Computed values

Within r2SCAN, an O atom (bonded to 2 In and 2 Ga; 3.51 Å from the defect) at an O vacancy with two H 2.1 and 4.1 Å away (charge +2; as one H on metal and a hydroxyl; the missing O was bonded to 1 In and 2 Ga; the metals nearest to the vacant site are Ga at 2.4 Å, In at 2.5 Å, Ga at 2.6 Å, In at 3.2 Å and In at 3.3 Å) in amorphous InGaZnO_x (In/Ga/Zn molar ratio 3/2/1) (remark: such values missed their lab check; a learned potential made the glass) is found to have a quadrupole coupling C_Q of ¹⁷O of -2.91 MHz and a field-gradient asymmetry η of 0.15.
Within HSE06 on r2SCAN geometries, an O atom (bonded to 2 In and 2 Ga at 1.86 to 2.47 Å) in amorphous In-Ga-O with In:Ga = 1:2 (undefected host, quenched structure no. 5) (remark: such values missed their lab check; a learned potential made the glass) is found to have a quadrupole coupling C_Q of ¹⁷O of 3.77 MHz.